Calculated properties

a fit to the RPA's screening (on r2SCAN's bands) run on CdSiAsP (Cc, #9) finished: screening wavenumber = 1.22 Å⁻¹